First-principles data

MnHf4(PO4)6 [R-3, no. 148]
functional: r2SCAN+U
ω_max: 1281 cm-1
highest LO phonon frequency at Γ: 1277 cm-1
mean vibrational frequency: 486 cm-1
Debye temperature from the mean lattice vibrational frequency: 933 K
largest gap in the phonon spectrum: 282 cm-1
ZPE: 90.4 meV per atom

Ta2Ir2GaSb [I-42d, no. 122]
functional: r²SCAN
frequency of the strongest Raman-active phonon: 168 cm-1
Raman peak area percent (strongest line): 55
Raman efficiency dS/dΩ of the most intense line: 5000 ×10⁻⁹ per cm per sr
Raman efficiency (total): 9000 ×10⁻⁹ per cm per sr
average high-frequency dielectric constant ε∞: 16.89

monoclinic CaGa2O4, at T = 600 K
functional: r²SCAN
third-order anharmonic force in classically sampled thermal configurations as a percent of the harmonic force: 24
4ph percentage of the scattering rate of heat-carrying modes: 26
tunnelling contribution as a percentage of thermal conductivity: 59

FeC2O4·2H2O [C2/c]
functional: r2SCAN+U+rVV10 and HSE06
εs: 5.0

Hf3ZrO8 [P-1, no. 2]
functional: r²SCAN
pressure shift rate of the highest-frequency vibrational mode: 3.2 cm-1/GPa
γi of the highest-frequency mode: 0.78
B: 190 GPa

Sr6Y2Ga4O15 [C2, no. 5], p-type conduction
functional: HSE06 + spin-orbit coupling
remark: The holes are so heavy that they may hop rather than move in bands, which the calculation assumes
S at carrier concentration 1e+18 cm⁻³ and T = 300 K: 742 μV/K
S at carrier concentration 1e+19 cm⁻³ and T = 300 K: 544 μV/K
S at carrier concentration 1e+20 cm⁻³ and T = 300 K: 348 μV/K
S at carrier concentration 1e+21 cm⁻³ and T = 300 K: 166 μV/K

Ba2ScGaO5 [Imma, no. 74]
functional: r²SCAN
RMS atomic displacement (Ba, a axis, 298 K): 0.085 Å
square root of the b-axis mean-square displacement of Ba at 298 K: 0.076 Å
u_rms,∥c(Ba, 298 K): 0.080 Å
RMS atomic displacement (Sc, a axis, 298 K): 0.064 Å
square root of the b-axis mean-square displacement of Sc at 298 K: 0.083 Å
u_rms,∥c(Sc, 298 K): 0.065 Å

olivine-type NaLuSiO4
functional: r²SCAN
one-dimensional rms displacement of Na atoms at 0 K: 0.062 Å
one-dimensional rms displacement of Lu atoms at 0 K: 0.029 Å
one-dimensional rms displacement of Si atoms at 0 K: 0.040 Å
one-dimensional rms displacement of O atoms at 0 K: 0.055 Å

LiVP2O7 [P2_1, no. 4]
functional: r2SCAN+U and HSE06
ν of the strongest IR band: 1080 cm-1
intensity of the strongest IR band: 1313 km/mol
infrared intensity sum: 9735 km/mol
highest polar longitudinal optical phonon frequency: 1256 cm-1

EuSbO4 [P2_1/c, no. 14], at T = 600 K
functional: r²SCAN
lattice heat conductivity: 2.9 W/m-K
isotopically pure κph: 2.9 W/m-K
lattice thermal conductivity κL for 100 nm grains: 2.3 W/m-K
thermal diffusivity of the lattice: 0.96 mm²/s
volumetric specific heat at constant volume: 2.98 MJ/(m³ K)
anharmonic phonon linewidth as a percentage of phonon frequency (weighted by heat capacity): 3.4

1T-TiTe2, at T = 600 K
functional: r2SCAN+rVV10
median phonon group velocity (heat-carrying modes, κ_max direction): 1.7 km/s
median lifetime of phonons carrying heat along the best-conducting direction: 8.3 ps

Ge3SiO8 [P3221]
functional: r²SCAN
conduction-band Fröhlich electron–phonon coupling constant: 1.71
electron polaron binding energy Ep: 132 meV
electron polaron mass: 0.64 mₑ
average energy of the polar longitudinal-optic modes: 76 meV